[DFT (r2SCAN)] Zn3Sn (P-1), 119Sn Mössbauer spectrum: isomer shift against CaSnO3 or SnO2 (Sn) = 2.30 mm/s, quadrupole splitting (Sn) = 0.89 mm/s, field gradient Vzz (Sn) = -10.4 ×10²¹ V/m², field gradient's asymmetry (Sn) = 0.43
[r2SCAN+rVV10] Rb2Ho2NpSe6 (C2/m) (remark: 4f levels left out): theoretical band gap = 1.5 eV
[r2SCAN+rVV10] YBiO2Br2 (P4mm): mean Bader basin volume (Y) = 13.7 Å³, mean Bader basin volume (Bi) = 18.5 Å³, mean Bader basin volume (O) = 12.2 Å³, mean Bader basin volume (Br) = 32.7 Å³
[hybrid DFT (HSE06)] Ga2ZrI6 (R-3): theoretical least direct gap = 1.70 eV, theoretical band gap with spin-orbit coupling = 1.64 eV, theoretical least direct gap with spin-orbit coupling = 1.67 eV
[DFT (r2SCAN)] U2Cr30P19 (P-6): states at the Fermi level = 0.55 per eV per atom
[DFT (r2SCAN)] Sr5AgAu2 (I4/mcm): daylight through a 10 nm film = 49 %, width of hyperbolic range = 0.00 eV, mean interband ε2 from 800 to 2500 nm = 36
[DFT (r2SCAN)] HfPdCu (P4/nmm): theoretical band gap = 0.0 eV
[DFT (r2SCAN)] Ba2NiCoN2 (Pmmm): quadrupole coupling size (Ni) = 4.47 MHz, highest NQR line (Ni) = 2.54 MHz, field gradient Vzz (Co) = -4.20 ×10²¹ V/m², field gradient's asymmetry (Co) = 0.02, quadrupole coupling size (Co) = 42.6 MHz, highest NQR line (Co) = 9.14 MHz
[DFT (r2SCAN)] CsLuCr2O8 (P-3m1): field gradient Vzz (Cs) = -3.07 ×10²¹ V/m², field gradient's asymmetry (Cs) = 0.00, quadrupole coupling size (Cs) = 0.255 MHz, highest NQR line (Cs) = 0.055 MHz, field gradient Vzz (Lu) = -6.50 ×10²¹ V/m², field gradient's asymmetry (Lu) = 0.00
[r2SCAN+rVV10] C15H18N2O2S (P-1): energy above hull = 171 meV/atom, cohesive energy = 4.79 eV/atom, density = 1.45 g/cm³
[DFT (r2SCAN)] Ca8Mg2Pd (C2/m): mean Bader basin volume (Ca) = 21.1 Å³, mean Bader basin volume (Mg) = 73.2 Å³, mean Bader basin volume (Pd) = 64.2 Å³
[r2SCAN+rVV10] BaCa3S4 (P4/mmm): elastic constant (C11) = 100 GPa, elastic constant (C12) = 46.9 GPa, elastic constant (C13) = 20.9 GPa, elastic constant (C33) = 129 GPa, elastic constant (C44) = 27.9 GPa, elastic constant (C66) = 52.5 GPa
[DFT (r2SCAN)] BiCmO2Cl2 (P4mm): theoretical least direct gap = 3.15 eV
[DFT (r2SCAN)] Pt12ZnIn3 (P4/mmm): resistivity times mean free path along worst axis = 12.7 ×10⁻¹⁶ Ω m²
[DFT (r2SCAN)] Ni8Bi8SI (P4): absorption of a small sphere in water (400 to 700 nm) = 13 μm²/μm³, absorption of a small sphere in water (700 to 1350 nm) = 5.4 μm²/μm³
[r2SCAN+rVV10] K3Ce3TiSe8 (R-3m): spin polarisation of current = 95 %
[DFT (r2SCAN)] Sc2TiNi4Ge4 (Immm): nearest neighbours (Ni–Ge) = 2.36 Å, nearest neighbours (Ti–Ge) = 2.70 Å, nearest neighbours (Sc–Ni) = 2.79 Å
[hybrid DFT (HSE06)] MgVF5 (C2/c): theoretical band gap = 3.7 eV
[DFT (r2SCAN)] HfRh2Zn (Fm-3m): states at Fermi level with spin-orbit coupling = 0.14 per eV per atom, cohesive energy with spin-orbit coupling = 5.41 eV/atom
[r2SCAN+U] LiFePuO6 (P4_2nm): nearest neighbours (Fe–O) = 1.79 Å, nearest neighbours (Pu–O) = 1.89 Å, nearest neighbours (Li–O) = 1.97 Å
[r2SCAN+U shifted to the HSE06 gap] Ba2YWO6 (P4_2/m): theoretical onset above band gap = 0.76 eV, onset of direct absorption at 10 per μm = 1.62 eV, direct absorption at 589 nm = 0.23 per μm, efficiency of an ideal solar cell 0.5 μm thick by direct absorption = 7.1 %
[DFT (r2SCAN)] Sr3In4 (Immm): shear modulus = 21.6 GPa, Young's modulus = 52.4 GPa, Poisson ratio = 0.21, density = 5.12 g/cm³, hydrostatic bulk modulus = 27.2 GPa, universal anisotropy index = 1.4
[DFT (r2SCAN)] Au2InBi (Pm): states at the Fermi level = 0.38 per eV per atom
[DFT (r2SCAN)] Ce3GaS6 (Cmc2_1): electrons per atom (filled shells, Ce 5d) = 1.7, electrons per atom (filled shells, Ce 4f) = 1.2, band centre from the valence band top (filled shells, Ce 4f) = -0.38 eV, electrons per atom (filled shells, Ga 4s) = 0.9, band centre from the valence band top (filled shells, Ga 4s) = -8.83 eV, electrons per atom (filled shells, Ga 4p) = 1.6